An O atom (neighbours Zn at 1.95 Å (which has 4 O), Zn at 1.96 Å (5 O), Zn at 1.99 Å (4 O), In at 2.15 Å (4 O); 3.33 Å from the defect) at an O vacancy holding one H (charge 0; as H on metal; the missing O was bonded to 2 In and 1 Zn; nearest metals Zn at 2.0 Å, In at 2.1 Å, In at 2.6 Å, Zn at 2.8 Å and Zn at 3.0 Å) in indium zinc oxide (amorphous, 1 In per 5 Zn) was studied in HSE06 on r²SCAN geometries (remark: a learned potential made the glass; it may ionize in a larger cell; this form is never the stable one in HSE06), where its net s spin on the atom (in its PAW sphere) equals 0.003 electrons and its net p spin on the atom (in its PAW sphere) equals 0.035 electrons. the gas-phase ion-pair formation e⁻ + CuCp(N2) → Cu(N2)⁺ + Cp⁻ + e⁻ was studied in CCSD(T)//ωB97X-D3(BJ) (remark: not checked against measurements; some of this molecule's thresholds have a large triples correction), where its thermochemical threshold energy at 0 K equals 8.68 eV. Within PBEsol on r²SCAN geometries, Ta diffusion by exchange with a vacancy in cubic RuSi (ruthenium monosilicide) (No. 221) (substitutional on the Si site, paired with V_Si) (remark: not checked against measurements; may not be converged with the cell's size) is found to have a solute-vacancy binding energy (positive if they attract) of 0.33 eV. Within r2SCAN meta-GGA, tetragonal SiO₂ (silica) (No. 136) (rutile prototype, Strukturbericht C4) is found to have a Bader charge of O (on the site beside 3 Si) of -1.64 e and a Bader charge of Si (on the site beside 6 O) of 3.27 e. the reaction NiCp2* → Ni(Cp)* + (Cp)* on Ni/Si-terminated NiSi(111) precovered with 2.6 N(CH3)2 per nm² (slab area 1.54 × 10⁻¹⁴ cm² per cell) was studied in optB88-vdW//rev-vdW-DF2 (remark: the same calculation in rev-vdW-DF2 missed its lab check on clean surfaces' barriers; any barrier to entering the layer is left out; only an estimate, as no saddle converged), where its energy of the transition state relative to the gas-phase reactant equals 0.03 eV. Within PBE0-D3(BJ)/SMD//B3LYP-D4, the reaction between CH₃C(O)OOH and SiF₃(Si(GeH₃)(SiH₃)₂) forming CH₃COOH and SiF₃(OSi(GeH₃)(SiH₃)₂) in aqueous solution (1 M in pure H2O, no dissociation, no explicit solvent waters) (remark: checked against only a few measurements) is found to have a Gibbs energy of reaction at 25 °C of -476.1 kJ/mol. Within HISS, a pair made of a vacant As site and Be at the Ga position in cubic gallium arsenide (M_tot = 0 μ_B at q = +2, M_tot = 1 μ_B at q = +1) (remark: one charge is never the lowest (negative U); such barriers missed their lab check, and real ones can be far lower) is found to have a classical capture barrier from the configuration-coordinate curves (hole capture at charge +1) of 0.03 eV and a Marcus capture barrier (hole capture at charge +1) of 0.07 eV. A vacancy of Hf next to a vacancy of O in monoclinic HfO2 (P21/c) (on the O site with 3 Hf neighbours at a mean 2.08 Å, net spin 0 μB at charge -2 and 1 μB at charge -3, in a metastable form at charge -2) was studied in DD-r²SCAN (remark: the host also self-traps holes; such values missed their lab check), where its emission width at 0 K (hole capture at charge -3) equals 0.52 eV. Within LAK on r²SCAN geometries, a Ga atom (bonded to 4 O; 3.80 Å from the defect) at an O vacancy (charge +2; the missing O was bonded to 4 In; nearest metals In at 2.0 Å, In at 2.3 Å, In at 2.3 Å, In at 2.4 Å and Ga at 3.8 Å) in non-crystalline In–Ga–Zn oxide with [In]:[Ga]:[Zn] = 2:3:1 (remark: such values missed their lab check; a learned potential made the glass; includes a lasting rearrangement of the glass) is found to have a quadrupole coupling C_Q of ⁷¹Ga of -10.5 MHz. Within PBE0-D3(BJ)/SMD//B3LYP-D4, the aqueous cleavage of the Si-N bond of SiF3-N(CH3)2 (a cluster model of SiCN) by HF (3 further explicit waters, etchant at 1 mol/L, an alternative to the lowest path found, associative path) (remark: this method missed its lab check; rough, as a constrained structure stands in for a saddle; ωB97M-V's Si-N barriers are far below those from measured etch rates) is found to have a Gibbs energy barrier at 25 °C (largest rise from the reactants or any minimum reached first) of 55.6 kJ/mol. Mn at the Zn position in wurtzite zinc oxide (No. 186) (orientation-averaged, defect charge +1, spin moment 4 μ_B, neglecting scattering by free electrons and holes) was studied in HSE06 (partly with r²SCAN force constants) + T-matrix and Boltzmann transport (remark: the same calculation in r2SCAN missed its lab check on dopants that give free carriers; the defect's scattering is probably a little low; leaves out scattering by the defect's spin or reorientation; from a small supercell, whose images affect the defect strongly), where its lattice thermal conductivity at 300 K (1e17 defects/cm³) equals 54.1 W/(m K), its lattice thermal conductivity at 300 K (1e18 defects/cm³) equals 53.9 W/(m K), its lattice thermal conductivity at 300 K (1e19 defects/cm³) equals 51.5 W/(m K), its lattice thermal conductivity at 300 K (1e20 defects/cm³) equals 38.3 W/(m K) and its lattice thermal conductivity at 300 K (1e21 defects/cm³) equals 15.6 W/(m K). An O atom (bonded to 1 In and 3 Zn; 3.86 Å from the defect) at interstitial H (charge -1; as a hydroxyl; nearest metals Zn at 2.5 Å, Zn at 2.7 Å, In at 2.8 Å, In at 2.8 Å and In at 2.9 Å) in indium zinc oxide (amorphous, 5 In per 1 Zn) was studied in HSE06 on r²SCAN geometries (remark: such values missed their lab check; a learned potential made the glass; it may ionize in a larger cell; metals trap two of the electrons, and in HSE06 such forms are almost never as stable as charge +1), where its quadrupole coupling C_Q of ¹⁷O equals -3.00 MHz. gaseous InMe(acac) (name: (acetylacetonato)(methyl)indium) was studied in binary-encounter-Bethe (BEB) theory on G0W0 levels//ωB97X-D3(BJ) (remark: not checked against measurements), where its total electron-impact ionization cross section at 50 eV equals 22.1 Å², its total electron-impact ionization cross section at 70 eV equals 23.6 Å², its total electron-impact ionization cross section at 100 eV equals 23.3 Å², its total electron-impact ionization cross section at 200 eV equals 19.0 Å², its total electron-impact ionization cross section at 500 eV equals 11.4 Å² and its total electron-impact ionization cross section at 1000 eV equals 7.02 Å². Within DD-PBE0 on HSE06 geometries, a pair made of Ga at the Si position and Ga at the Si position in zinc blende Si₀.₅Ge₀.₅ (an ordered alloy, charge -1, spin 1/2, about C2v symmetry, nucleus: Si with 4 Ge at 2.39 to 2.41 Å, 6.1 Å from the atom with the most spin, mean of 4 alike) (remark: the cell is far too small for this state; the isotropic part lacks core polarization) is found to have an isotropic ²⁹Si hyperfine coupling a of -0.96 MHz and an axial ²⁹Si hyperfine coupling b (A∥ = a + 2b) of -1.49 MHz. Within rev-vdW-DF2, the decomposition of SiH₃CH₃* to SiH₂CH₃* + H* over silicon-terminated tetragonal WSi₂(112) with preadsorbed chlorine (8.0 atoms/nm²) (slab area 1.24 × 10⁻¹⁴ cm² per cell) (remark: not checked against measurements; the surface itself rearranges; the layer rearranges into a lower form than its reference; the layer rearranges into a higher form than its reference, and a lower one may exist; the layer has a lower arrangement that the search missed; may include a further rebuilding of the surface) is found to have a reaction energy (each species adsorbed separately) of 0.19 eV. Within a collision-limit estimate on ωB97M-V//PBE0-D3(BJ), the gas-phase reaction Ru(Me-amd)2(CO)2 → Ru(Me-amd)2(CO) + CO (Me-amd: N,N'-dimethylacetamidinato) (remark: not checked against measurements) is found to have a log10 of an upper bound on the high-pressure rate constant in s⁻¹ (200 °C) of 0.3. Within rev-vdW-DF2//r²SCAN+rVV10, a rearranged form of bare β-Si3N4(0001), after replacing 2.0 N per nm² by 3 Br each (1.50 nm² cell) (remark: a rebuilt layer, which a real surface needn't reach) is found to have a shift of the vacuum level from the unmodified surface (against the potential deep in the slab) of 0.18 eV. layered hexagonal (held flat) GaN with Ca on 16.7% of the cation sites and Si on 16.7% of the cation sites (clamped to the wurtzite phase's (0001) plane at +2% biaxial strain, one quasi-random Ga32Ca8Si8N48 cell) was studied in r2SCAN meta-GGA (remark: not checked against measurements), where its lattice constant a equals 3.306 Å and its lattice constant c equals 4.919 Å. An O vacancy (charge +2; 2.7 Å into the amorphous InGaZn4O7 from the interface; nearest its centre are Zn at 2.0 Å, Zn at 2.1 Å and O at 2.4 Å) in a stack of a-HfO₂ on a-InGaZn₄O₇ was studied in PBEsol on HSE06 geometries (remark: atoms' shifts narrowly missed their lab check; one small model of the interface; includes a wider rearrangement of the stack), where its initial-state Zn 2p binding-energy shift caused by the defect (one atom 2.0 Å from the defect's centre) equals 0.61 eV, its initial-state Zn 2p binding-energy shift caused by the defect (one atom 2.1 Å from the defect's centre) equals 0.38 eV, its initial-state O 1s binding-energy shift caused by the defect (one atom 2.4 Å from the defect's centre, the lower in value of 2 sorts there) equals 0.26 eV, its initial-state O 1s binding-energy shift caused by the defect (one atom 2.4 Å from the defect's centre, the higher in value of 2 sorts there) equals 0.54 eV, its initial-state O 1s binding-energy shift caused by the defect (one atom 2.6 Å from the defect's centre) equals 0.42 eV and its initial-state O 1s binding-energy shift caused by the defect (one atom 2.7 Å from the defect's centre) equals 0.24 eV. the reaction NiCp(NO)* → Ni(cyclo[CCHCHCHCH])(NO)* + H* on Si-terminated NiSi2(111) precovered with 7.8 Cl per nm² (slab area 1.15 × 10⁻¹⁴ cm² per cell) was studied in RPBE//rev-vdW-DF2 (remark: the surface itself rearranges; the layer rearranges into a higher form than its reference, and a lower one may exist; it binds differently on the clean surface), where its energy of the transition state less that on the clean surface, both relative to the gas equals 2.63 eV. Within r²SCAN+rVV10//rev-vdW-DF2, the reaction IrO(Cp)* → IrO* + (Cp)* on Ir(100) (remark: this method puts whole depositions too far uphill; an adsorbate's ring lies on the surface, and has nearly left its metal) is found to have a reaction energy (each species adsorbed separately) of -1.44 eV. amorphous indium gallium oxide (1:1 In:Ga) with one O replaced by F (on a threefold O site with Ga (1.90, 1.92 Å) and In (2.24 Å) neighbors in the defect-free host, Fermi energy at the conduction band edge, with respect to ½F₂ and ½O₂) was studied in HSE06 hybrid DFT (remark: a learned potential made the glass; not checked against measurements; one site in one model; may include the glass's own relaxation), where its formation energy (charge +1) equals -0.93 eV. Within RPBE on r²SCAN+rVV10 geometries, a metal-ferroelectric-metal stack of (111)-oriented Pca2_1 Hf₀.₅Zr₀.₅O₂ and Pt(111) electrodes at zero bias (6 cation planes thick, ordered alloy, fcc Pt strained to fit the film, abrupt single-domain model, polarization counted from cubic fluorite, with Al in place of all the outermost cations and 1/2 O removed for each outermost cation at its top interface) (remark: not checked against measurements; an electrode reconstructed; an energy is sensitive to the k-mesh) is found to have an energy difference between the polarities (polarized up minus down) of 0.07 J/m². Within LC-ωPBE-D3(BJ)/SMD//B3LYP-D4, the reaction in which H₂O₂ keeps its own O–O bond while splitting the Hf–O bond of Hf(OSiH₃)₂(OH)–OSiH₃ (a cluster model of hafnium silicate) in water (3 additional explicit water molecules, 1 M etchant, pathway in which the metal first binds the incoming group) (remark: this method missed its lab check; includes the metal's uptake of water; the metal may hold too few waters; forms with a further bridge, which can be much lower, were left out) is found to have a Gibbs energy of the reactant complex relative to the separated reactants (25 °C) of -40.9 kJ/mol, a Gibbs energy of the first transition state relative to the separated reactants (Hf-O forms and H transfer, 25 °C) of 7.2 kJ/mol, a Gibbs energy of the first intermediate relative to the separated reactants (with the bond whole and a new group other than water on the metal, 25 °C) of -39.3 kJ/mol, a Gibbs energy of the second transition state relative to the separated reactants (2 H transfers, 25 °C) of -10.6 kJ/mol, a Gibbs energy of the second intermediate relative to the separated reactants (with the bond whole and a new group other than water on the metal, 25 °C) of -12.9 kJ/mol and a Gibbs energy of the third transition state relative to the separated reactants (Hf-O breaks, 25 °C) of 11.4 kJ/mol.